Calculated properties

We ran rev-vdW-DF2 on the reaction Ru(tmm)(CO)3* → Ru(tmm)(CO)2* + CO* on Ru(10-11) (tmm: trimethylenemethane) (remark: the saddle is mainly another motion than the bond's breaking) and found that its Ru–C distance in the transition state, breaking bond is 2.16 Å, its imaginary frequency of the transition state (magnitude, rigid slab) is 62 cm-1, its transition-state net Bader charge of the adsorbate is -1.09 e and its ΔE$_{ZPE}$‡ for the forward reaction is 0.00 eV.